Computed values

amorphous InGaZnO4, O atom (bonded to 1 In, 1 Ga and 1 Zn; 2.80 Å from the defect) at an O vacancy (charge +2; the missing O was bonded to 1 In and 3 Zn; nearest metals Zn at 2.2 Å, In at 2.2 Å, Zn at 2.4 Å, Zn at 2.5 Å and Zn at 3.3 Å) by r²SCAN (remark: such values missed their lab check; a learned potential made the glass) => C_Q(¹⁷O) 5.95 MHz, asymmetry ηQ of the quadrupole coupling tensor 0.64
amorphous multicomponent oxide with In, Ga and Zn cations in a mole ratio of 2:1:1, O atom (bonded to 3 In and 1 Ga; 2.57 Å from the defect) at an O vacancy holding two H (charge +2; as one H on metal and a hydroxyl; the missing O was bonded to 4 In; nearest metals In at 2.0 Å, In at 2.3 Å, In at 2.4 Å, In at 2.7 Å and In at 3.6 Å) by LAK on r2SCAN geometries (remark: such values missed their lab check; a learned potential made the glass) => C_Q(¹⁷O) -2.21 MHz